hydroxylated HfO2(-111) of the monoclinic phase, with 2.3 terminal and 2.3 bridging OH groups and 2.3 H2O per nm², reaction O-H* + HfCl4 → O-HfCl3* + HCl (first ligand exchange), periodic cell with a 1.31 nm² cross section by r²SCAN+rVV10 (remark: other bonds change too) => E_HOMO − E_vac of the slab after the reaction step with any gaseous product removed -7.49 eV, E_LUMO − E_vac of the slab after reaction, with any gaseous byproduct removed -2.83 eV, reaction-induced change in the cell's outward surface dipole, with any gaseous byproduct removed, relative to the surface before the step -0.67 e Å
bare a-Al2O3, etch step (*Cl)(*O)(*OH)2AlCl2 → the surface without it + AlCl3(g) (AlCl3 leaving; once the site has reacted with 3 HCl), at the Al that starts bonded to O at 1.87, O at 1.94, O at 1.99, Cl at 2.25, Cl at 2.35 and Cl at 2.43 Å, whose 1.94 Å bond breaks, whose 1.87 Å bond breaks, whose 1.99 Å bond breaks, 1.11 nm² cell by r²SCAN+rVV10 (remark: one patch of a glass that a learned potential made) => slab HOMO energy vs. vacuum before the reaction step -7.68 eV, LUMO level of the slab before the etch step (E_vac = 0) -3.85 eV, E_HOMO − E_vac of the slab (after the step, any gaseous product desorbed) -6.79 eV, E_LUMO of the reacted slab (E_vac = 0, any gas product removed) -2.55 eV
(111) face of silicon with one hydrogen atom chemisorbed on every outermost atom, reaction Si-H* + Zr(NMe2)4 → Si-Zr(NMe2)3* + HNMe2 (ligand exchange on a hydrogen-ended surface), periodic cell with a 1.15 nm² cross section by r²SCAN+rVV10 (remark: its k-points omit Γ, so the gap may be too wide) => slab HOMO energy vs. vacuum before reaction -5.05 eV, vacuum-aligned lowest empty level of the slab before the surface reaction -3.62 eV, E_HOMO − E_vac of the slab after the reaction step with any gaseous product removed -3.97 eV
SiO2(101) (α-cristobalite, 4.9 single silanols/nm²), reaction O-H* + LaCp3 → O-La(C5H5)2* + CpH (first ligand exchange), periodic cell with a 1.63 nm² cross section by r²SCAN+rVV10 => slab HOMO energy vs. vacuum before reaction -8.31 eV, vacuum-aligned lowest empty level of the slab before the surface reaction -1.60 eV, out-of-plane dipole moment change per cell from the starting surface to the transition state (outward positive) 0.57 e Å
Ge(100)-2×1 with the dangling bond of every dimer atom saturated by one H, etch step (*Ge)2(*GeH)GeCl + H2O(g) → (*Ge)2GeCl(OH) + *GeH2 (H2O breaking the Ge-Ge dimer bond), periodic slab with a lateral area of 1.28 nm² by r²SCAN+rVV10 (remark: its k-points omit Γ, so the gap may be too wide) => slab HOMO energy vs. vacuum before the reaction step -5.23 eV, LUMO level of the slab before the etch step (E_vac = 0) -3.83 eV
amorphous Si3N4 with 4.3 NH2 and 4.3 NH per nm², reaction NH2* + H2S → SH* + NH3 (surface group's replacement), periodic cell with a 1.16 nm² cross section by r²SCAN+rVV10 (remark: one patch of a glass that a learned potential made) => slab HOMO energy vs. vacuum before reaction -4.51 eV, vacuum-aligned lowest empty level of the slab before the surface reaction -0.78 eV, out-of-plane dipole moment change per cell from the starting surface to the transition state (outward positive) -0.32 e Å, Hirshfeld atomic charge q of the Si reaction center at the transition state 0.48 e
bare (001) surface of monoclinic ZrO2, etch step *ZrBr2 + HBr(g) → *ZrBr2-Br + H (on 1 O), where Br is shared with Zr (HBr splitting its H-Br bond; once the site has reacted with 2 HBr), periodic slab with a lateral area of 1.07 nm² by r²SCAN+rVV10 (remark: the surface is metastable, as it has a lower form) => slab HOMO energy vs. vacuum before the reaction step -6.92 eV, LUMO level of the slab before the etch step (E_vac = 0) -3.71 eV
H-covered 4H-SiC(0001) with one adatom bound to each topmost Si, etch step (*C)3Si• + ClF3(g) → (*C)3SiF + ClF2(g) (the dangling bond taking F from ClF3), periodic slab with a lateral area of 0.98 nm² by r²SCAN+rVV10 (remark: on the hexagonally stacked one of this polytype's two terraces) => slab HOMO energy vs. vacuum before the reaction step -5.37 eV, LUMO level of the slab before the etch step (E_vac = 0) -3.63 eV
H-passivated GaP(001) 2×2 surface, reaction GaCl3(g) + H* → GaCl2* + HCl(g) (exchange with a surface group; the molecule's Cl atom bonds to the surface group's H atom, and the rest of the molecule stays on the surface) at a surface P atom, one H atom on each surface dimer, 1.18 nm² cell by r²SCAN+rVV10 (remark: its k-points omit Γ, so the gap may be too wide) => slab HOMO energy vs. vacuum before reaction -5.05 eV, vacuum-aligned lowest empty level of the slab before the surface reaction -3.17 eV, E_HOMO − E_vac of the slab after the reaction step with any gaseous product removed -5.45 eV, E_LUMO − E_vac of the slab after reaction, with any gaseous byproduct removed -3.60 eV